DFT results

formula, symmetry, system, method, remark, a_iso(⁹¹Zr) [MHz]
monoclinic zirconium oxide, #14, "(Sr_Zr–N_O) defect complex, charge +2, spin 1/2, on the O site with 3 Zr at a mean 2.09 Å, about C1 symmetry, nucleus: Zr with 7 O at 2.01 to 2.35 Å, 3.15 Å from the atom with the most spin", PBEsol on HSE06 geometries, the isotropic part is numerically unsure by about 3 MHz; the isotropic part lacks core polarization, -16.1